First-principles data

Q: What does ωB97X-D3(BJ) give for an intermediate in the gas-phase ligand-exchange reaction MoO2Cl2 + AlH3 → MoH(O)2Cl + AlH2Cl (singlet, both breaking and forming bonds present)?
A: The entropy change from the isolated reactants at 298 K and 1 bar is -144.8 J/(mol K), the length of the additional Mo-Al bond between the two reactants is 3.07 Å, the bond order (Mayer) of the additional Mo···Al bonding interaction between the reactants is 0.22 and the sum of Hirshfeld atomic charges Σq over the fragment from reactant 1 is 0.00 e.

Task: estimate the ωB97X-D3(BJ) result for the reactant complex for WCl5 + Si(OH)(OSiH3)3 → W(OSi(OSiH3)3)Cl4 + HCl in the gas phase (doublet; second reactant: a molecular model of a lone silanol; surface modeled: silica).
Answer: entropy change from the isolated reactants at 298 K and 1 bar -205.4 J/(mol K), sum of Hirshfeld atomic charges Σq over the fragment from reactant 1 -0.10 e and net spin population on the first reactant fragment 0.98